zircon (ZrSiO4), P substituting for Si (P_Si), charge -1, atom: Si with 4 O at 1.67 to 1.71 Å and 1 P at 2.32 Å, 2.3 Å from the defect by PBEsol ΔSCF on r2SCAN geometries (remark: such values missed their lab check; the frozen core may make Si's shifts 10 to 20% too large) → ΔE_B(Si 2p) relative to the perfect crystal -0.50 eV
cleavage of the Si–Ge bond by aqueous NH2O⁻ in the Si(OH)3-GeH3 cluster model of SiGe, 3 further explicit waters, etchant at 1 mol/L, associative path by PBE0-D3(BJ)/SMD//B3LYP-D4 (remark: this method missed its lab check) → product-complex free energy at 25 °C, referenced to the free reactants -88.4 kJ mol⁻¹
non-crystalline Al3O3N, reaction Al-N + NH3 → Al-NH2 + H-N of one molecule with one Al-N bond, at one 2.04 Å bond picked for a low transition state, with the attacked Al bonded to 1 O and 3 N, and the leaving N to 4 Al at angles of 107°, 110° and 112° to the bond, before the molecule comes by r2SCAN+rVV10 (remark: a learned potential made the glass) → Bader atomic charge Q of the attacked aluminum centre 2.42 e, q_Bader(leaving N) -2.37 e
hydroxylated wurtzite ZnO(10-10), with 3.0 terminal OH, 3.0 bridging OH and 3.0 H2O per nm², etch step *Zn + *OH + HF(g) + HF(g) → *Zn-F + HF(g) + H2O(g) (HF turning OH into H2O, with a second HF as the proton's relay), 1.34 nm² cell by r2SCAN+rVV10 (remark: the saddle covers only a later part of the step; charges from the smooth valence density) → Bader charge of the reacting Zn atom at the transition state 1.34 e, Bader charge of the reacting O atom at the transition state -1.34 e
β-Si3N4(10-10) with surface densities of 4.5 nm⁻² for NH2 and 4.5 nm⁻² for NH, band of the antisymmetric N-H stretch of weakly hydrogen-bonded NH2 bonded to Si (one mode per cell) at the reacting site after the step N-H* + HfCl4 → N-HfCl3* + HCl, 1.3 nm² cell by r2SCAN+rVV10 (remark: not checked against measurements; the product may have lower forms) → out-of-plane IR intensity per cell 0.4 km/mol
indium zinc oxide (amorphous, 5 In per 1 Zn), O atom (bonded to 4 In at 2.15 to 2.34 Å), defect-free, quenched sample 4 by LAK on r2SCAN geometries (remark: such values missed their lab check; a learned potential made the glass) → ¹⁷O quadrupolar coupling constant C_Q 1.70 MHz
shorted FeCAP made of (111)-oriented Pca21 Hf0.5Zr0.5O2 and Ru(0001) electrodes, 6 cation planes thick, ordered alloy, hcp Ru strained to fit the film, abrupt single-domain model, polarization counted from cubic fluorite, with Sc in place of all the outermost cations and 1/2 O removed for each outermost cation at its top interface, polarized toward the top interface by LDA on r2SCAN+rVV10 geometries (remark: not checked against measurements) → ΔΦ_Bn (top interface, vs. stoichiometric interface) 0.10 eV
HfZrO4 (Pc), Si–vacancy defect pair (Si_Hf–V_O), on the O site with 2 Hf + 1 Zr neighbours at a mean 2.11 Å, net spin 0 μB at charge +2 and 1 μB at charge +1 by DFT-r2SCAN (remark: one charge is never the lowest (negative U); this method missed its lab check) → trap level E_t − E_v (+2/+1) 3.38 eV, trap depth E_c − E_t (+2/+1) 1.09 eV
aqueous conversion of [Zn(C6H12NO4)(H2O)2]⁺ (distorted octahedral, singlet, ligand bound by 2 alcohol OH, 1 amine N and 1 carboxyl O, protonated at coordinated alcohol O ×2) to [Zn(C6H12NO4)(H2O)3]⁺ (octahedral, singlet, ligand bound by 1 alcohol OH, 1 amine N and 1 carboxyl O, protonated at alcohol O and coordinated alcohol O), balanced by liquid water; ligand, in any protonation state: bicinate by PBE0-D3(BJ)/SMD//B3LYP-D4 with no outer waters (remark: not checked against measurements) → standard ΔG at 25 °C 20.7 kJ mol⁻¹
indium gallium oxide (amorphous, 1 In per 2 Ga), Ga atom (bonded to 4 O; to 5 O without the defect; 2.61 Å from the defect) at interstitial H (charge -1; as a hydroxyl; nearest metals Ga at 2.4 Å, Ga at 2.5 Å, Ga at 2.6 Å, Ga at 2.6 Å and In at 2.8 Å) by LAK on r2SCAN geometries (remark: such values missed their lab check; a learned potential made the glass; metals trap two of the electrons, and in HSE06 such forms are almost never as stable as charge +1; includes a lasting rearrangement of the glass) → C_Q (e²qQ/h) of ⁷¹Ga -13.5 MHz
clean Ge(001)-(2×1) under −3.0% biaxial strain, neutral Te atom on Ge's site, 1.20 nm² cell by r2SCAN+rVV10 (remark: this method missed its lab check; includes a rearrangement of the surface; may include the trapping of the dopant's carrier) → E(top layer) − E(layer 9) -3.65 eV, ΔE_seg (L9 → L4, sub-dimer-row site), <0 favourable -1.18 eV
Ge(111):Cl with one Cl on every top-layer Ge atom, plus 6.4 adsorbed Cl per nm², removal of one surface atom as GeCl2(g), 1.25 nm² cell by RPBE//r2SCAN+rVV10 (remark: not checked against measurements; a rebuilt layer, which a real surface needn't reach; an upper bound) → removal energy at the easiest site found, with any ligands taken from the surface 0.11 eV
reaction Ru(cymene)(chd)* + O* → Ru(cyclo[C(CH(CH3)2)CHCHC(CH2)CHCH])(chd)* + OH* on Ru(0001) precovered with 5.0 O per nm², 1.59 nm² cell, chd: 1,3-cyclohexadiene, cymene: p-cymene by RPBE//rev-vdW-DF2 (remark: the clean surface's cell may differ in width) → difference in gas-referenced transition-state energy between the covered and clean surfaces (covered − clean) 0.95 eV
O vacancy close to the interface between Al2O3 and the cation-terminated (001) surface of In0.5Ga0.5As, 1.0 Å into the amorphous Al2O3 from interface 1, the upper cation-terminated (001) face of In0.5Ga0.5As against Al2O3, total charge 0, reaction: the O vacancy + H2 → 2 H on its cations by RPBE + transition-state theory with a kT/h prefactor (remark: one path at one site in one model; not checked against measurements) → log10 of the zero-point-energy-corrected forward reaction frequency in Hz (s⁻¹) at 125 °C 9.1, log10 of the zero-point-energy-corrected forward reaction frequency in Hz (s⁻¹) at 400 °C 10.9, common logarithm of the zero-point-corrected back-reaction rate in s⁻¹ at 125 °C -4.4, common logarithm of the zero-point-corrected back-reaction rate in s⁻¹ at 400 °C 2.9
hexagonal GeO2, Ge vacancy (V_Ge), net spin 0 μB at charge -2 and 1 μB at charge -3, in a metastable form at charge -2 by DFT-r2SCAN (remark: a lower electronic state was found; one charge is never the lowest (negative U); an unsure charge correction; one vibration describes it poorly; from an extrapolated curve; such values missed their lab check) → Huang–Rhys factor on the q = -3 potential energy surface, starting from the q = -2 structure 130
Si3≡Si• dangling bond near the Al2O3/Si(001) interface, 0.5 Å into the Si from interface 2, the lower (001) face of Si against Al2O3, total charge 0, reaction: among the atoms of Si-Cl + H2O, a step that breaks Si-Cl, Al-O and O-H and forms Si-O, Al-Cl and O-H by r2SCAN+rVV10 (remark: one path at one site in one model; the products have a lower arrangement; not checked against measurements) → E_FS relative to isolated neutral passivated site + H2O(g) -0.65 eV
amorphous SiO2 with one OH group to six Si (modelled as Si36O75H6), reaction Si-OH + CH3OH → Si-OCH3 + H2O of one molecule with one Si-OH bond, at one 1.61 Å bond picked as typical, with the attacked Si bonded to 4 O, and the leaving O to 1 H and 1 Si at an angle of 123° to the bond by r2SCAN+rVV10 (remark: the glass is a bond-switching model) → transition-state ΔZPE with respect to the free molecule and the bare glass 0.01 eV, zero-point energy correction to the energy of reaction (from the gas-phase molecule and the empty glass, with the by-product released as free gas) -0.04 eV
a Si vacancy near the interface of SiO2 on Si0.5Ge0.5(001) strained to Si, 4.9 Å into the Si0.5Ge0.5 from interface 1, at a site bonded to 2 Ge + 2 Si by DFT-HSE06 (remark: one site in one model; the defect moves or rebonds away from this site) → spin-only total magnetic moment of the supercell, charge state -3 1 μB, minimum Si-Ge distance across the vacancy (q = -3) 2.43 Å, largest Hirshfeld atomic magnetic moment, on Ge, in charge state -3 0.20 μB
amorphous In-Ga oxide (In:Ga = 1:5), O atom (bonded to 3 Ga; 2.72 Å from the defect) at an O vacancy holding two H (charge +2; as one H on metal and a hydroxyl; the missing O was bonded to 3 Ga; nearest metals Ga at 1.9 Å, Ga at 1.9 Å, Ga at 3.1 Å, Ga at 3.8 Å and Ga at 3.9 Å) by DFT-r2SCAN (remark: such values missed their lab check; a learned potential made the glass) → ¹⁷O quadrupolar coupling constant C_Q 5.95 MHz, EFG asymmetry parameter η 0.46
zinc-blende SiGe (F-43m), interstitial O next to interstitial O, an ordered alloy, charge 0, Cs symmetry, local vibrational mode: the 5th highest of 7, mostly of atoms other than the defect's O and O by DFT-r2SCAN → fractional contribution to the mode kinetic energy from a Si neighbour 1.61 Å away from the O of the defect 0.77, mode kinetic energy fraction on the larger contributor of 2 nearby Ge atoms 0.08, squared amplitude of the normalized mass-weighted eigenvector on a nearby Ge atom (smaller value of 2 such atoms) 0.08
CoSi (P213), H trapped at a vacancy of Si by DFT-r2SCAN (remark: not checked against measurements) → log₁₀(N_vac/N_host) for a trapped H fraction of 0.5 at T = 100 °C -19.4, log₁₀(N_vac/N_host) for a trapped H fraction of 0.5 at T = 400 °C -10.9, log₁₀(N_vac/N_host) for a trapped H fraction of 0.5 at T = 800 °C -7.0
4H-SiC (P63mc), vanadium (V, which isn't a vacancy) on Si's site next to interstitial C, 4H polytype, charge +3, on the Si site with 4 C at 1.88 to 1.89 Å, atom: Si with 4 C at 1.83 to 2.31 Å and 1 V at 2.55 Å, 2.6 Å from the defect by DFT-r2SCAN → net Bader charge on Si in the ground state 2.53 e, Bader charge difference Δq of Si (defective minus pristine crystal) -0.20 e
INT3 for the aqueous F⁻ cleavage of the Si-O bond in the SiF3-OSi(OH)3 cluster model of SiO2, 2 further explicit waters, etchant at 1 mol/L, associative path; at this point: adduct by ωB97M-V/SMD//B3LYP-D4 → bond order (Wiberg) of the Si–O linkage to the departing fragment 0.20, net atomic charge of the silicon centre from intrinsic atomic orbitals 2.00 e, leaving-oxygen IAO charge -0.85 e
iodine-doped In2O3 (Ia-3) with [I_O] = 1.9×10²¹ cm⁻³ (4.17% of that sublattice), periodic array of neutral dopants, at the undoped r2SCAN lattice, no spin-orbit coupling by LAK on r2SCAN geometries (remark: not checked against measurements) → number of free electrons donated by each dopant atom 1
HfCp(NMe2)3 adsorbed on bare monoclinic HfO2(001), coverage 0.95 per nm², intact by HSE06-D3//r2SCAN+rVV10 (remark: not checked against measurements; partly dissociated, with a bond stretched by over 18%; the surface is metastable, as it has a lower form; a bond of the surface opens) → E_ad (negative values indicate attraction to the surface) -4.32 eV
deposition of Ti5Si3(s) from 5 Ti(N(CH3)2)4(g) and 9 SiH2I2(g) with release of 6 SiHI3(g), 20 CH3NCH2(g) and 16 H2(g) by r2SCAN+rVV10//rev-vdW-DF2 (remark: this method missed its lab check, putting depositions too far uphill) → reaction energy (electronic) 29.25 eV, reaction free energy at 200 °C with each gas at 1 bar 7.76 eV, reaction free energy at 300 °C with each gas at 1 bar 4.03 eV, reaction free energy at 400 °C with each gas at 1 bar 0.24 eV
aqueous-phase Si–Br bond breaking induced by the HF2⁻ ion in Si(SiH3)3–Br (model cluster for halogen-etched silicon), 1 further explicit water, etchant at 1 mol/L, associative path by ωB97M-V/SMD//B3LYP-D4 (remark: this method missed its lab check; no saddle was found, so a constrained structure stands in for it; with so few waters the separated reactants lie too high, so the etchant seems too reactive) → Gibbs energy at 25 °C of the second transition state, where the silicon–bromine bond breaks, referenced to infinitely separated reactants -14.8 kJ mol⁻¹
amorphous Al2O3 with OH (rearranged, 0.9 HCl adsorbed per nm²), reaction HCl(g) → HCl(surface, split or whole), 1.11 nm² cell by rev-vdW-DF2//r2SCAN+rVV10 (remark: not checked against measurements; a rebuilt layer, which a real surface needn't reach; one patch of a glass that a learned potential made) → integral reaction energy at this coverage, averaged from zero coverage -1.52 eV
lattice diffusion of Ge in Ir by DFT-PBEsol (remark: the same calculation in r2SCAN missed its lab check) → Arrhenius activation energy for diffusion, including any point-defect formation term 3.87 eV
bimolecular oxidative-addition reaction between IrCl(CO)2(g) and CH4(g) producing IrH(CH3)Cl(CO)2(g) by r2SCAN-D4//ωB97X-D3(BJ) (remark: the same calculation in ωB97M-V missed its lab check on transition metals' reaction enthalpies) → enthalpy change of the reaction at 298 K 0.7 kJ mol⁻¹
combined attack of HF and H3O⁺ on an YCl2(H2O)-OY(OH)2(H2O) cluster representing Y2O3 with Y–O bond rupture in aqueous medium, 3 further explicit waters, etchant at 1 mol/L, its parts already together, a path on which the metal first binds the new group by PBE0-D3(BJ)/SMD//B3LYP-D4 (remark: this method missed its lab check; includes the metal's uptake of water; the metal may hold too few waters; forms with a further bridge, which can be much lower, were left out) → product-complex free energy at 25 °C, referenced to the free reactants -184.7 kJ mol⁻¹
cubic Y2O3 (Ia-3), Hf on Y's site next to interstitial H, charge -1, spin 1/2, on the Y site with 6 O at a mean 2.28 Å, about C1 symmetry, nucleus: O with 4 Y at 2.21 to 2.30 Å, 2.25 Å from the atom with the most spin by DFT-HSE06 → oxygen-17 hyperfine interaction tensor eigenvalue closest to zero -11.1 MHz, intermediate-magnitude principal value of the ¹⁷O hyperfine tensor -11.4 MHz, oxygen-17 hyperfine interaction tensor eigenvalue farthest from zero -21.4 MHz, core-polarisation term of the isotropic ¹⁷O HFCC 2.08 MHz